Simulation summary

Q: What does r2SCAN give for Pd4Ag5 (space group I4/mmm)?
A: The states at Fermi level is 0.31 per eV per atom.

Task: estimate the r2SCAN+rVV10 result for BeSiSb2 (space group I-42d) (no spin).
Answer: formation energy 0.04 eV per atom

Q: What does r2SCAN give for interstitial Be in Mn2FeGe3 (space group Cmmm)?
A: The change of the cell's net moment with one Be atom added is 3.44 μB.

Q: What does HSE06 give for Hf3ZrO8 (space group I-42m)?
A: The calculated least direct gap is 6.19 eV.